According to AM05, rock-salt TaC (Fm-3m) has a density of states within about 0.4 eV of the Fermi energy of 0.315 states/eV per atom.
At the DFT (r2SCAN) level, Ag1 Li1 O2 Sr1 (P-4m2, #115) shows an atomic volume of 15.3 Å3/atom.
According to HSEsol, the (100) surface of HfTi2C3 (I4/mmm) (9.4 Å film) has a calculated energy band gap of 0.00 eV.
According to DFT (r2SCAN), a (0001)-oriented surface of Ca1 Ir1 O3 (R-3, #148) (thickness t = 4.8 Å) has an E_surf of 0.90 J m-2.
According to hybrid DFT (HSE06), a neutral F vacancy in CaRhAsF (P4/nmm) (32-atom cell, from the pure elements) (remark: doubtful: it includes the strain energy of another functional's geometry) has a defect formation energy of 5.93 eV.
At the optB88-vdW level, a neutral scandium vacancy in Pd5 Sc1 Te1 (P4/mmm, #123) (supercell size: 28 atoms, reference: pure elements) (remark: doubtful: it includes the strain energy of another functional's geometry) shows a defect formation energy of 4.16 eV.
At the DFT (r2SCAN) level, Au1 Bi2 Ca1 (P4/nmm, #129) shows a lattice parameter a of 4.697 Å, a length of lattice vector c of 9.746 Å, a D_calc of 10.12 g/cc, an average nearest-neighbor distance of 3.119 Å and a shortest interatomic distance of 2.956 Å.
At the WC level, the (001) surface of BiAlO3 (Pcca) (9.8 Å film) (remark: doubtful: it includes the strain energy of another functional's geometry) shows an E_surf of 1.53 J m-2.
According to WC, a (010)-oriented surface of Rb2 Se5 (C2/m, #12) (thickness t = 12.7 Å) has an ionization energy of 4.32 eV.
At the DFT (r2SCAN) level, a neutral tellurium vacancy in Ba2 Co1 La2 O12 Te2 (R-3, #148) (38-atom simulation cell) (remark: doubtful: the run may have ended in a false, metastable or unconverged electronic or spin state) shows a total spin moment m_s of the cell of 8 μB and a maximum local spin moment of 2.861 μB.
At the HSE03 level, Cl2 Cs1 (C2/m, #12) shows a calculated energy band gap of 3.26 eV.
According to DFT (PBEsol), a (010)-oriented surface of Cs1 F1 S2 Th1 (P21/m, #11) (thickness t = 10.4 Å) has an E_surf of 0.68 J m-2.